[mBJ] Al₂BN₃ (space group #156), at p = 8 GPa: computed band gap = 5.82 eV
[HSEsol] In3Ga3Se5Te (space group Cm): computed band gap = 1.09 eV
[DFT (r2SCAN)] ZrNb5N6 (space group P-6m2): computed band gap = 0.00 eV
[r2SCAN+rVV10] ordered Hf₀.₅Ti₀.₅N (space group #12), +0.8% (001) biaxial strain: computed band gap = 0.00 eV